Computed values

Formula	Space group	System	Theory	50% thermal conductivity accumulation frequency at 100 nm grain size [1/cm]	90% thermal conductivity accumulation frequency at 100 nm grain size [1/cm]
B2 Bi1 H1 O5	P3₁	at a temperature of 300 K	r2SCAN	150	510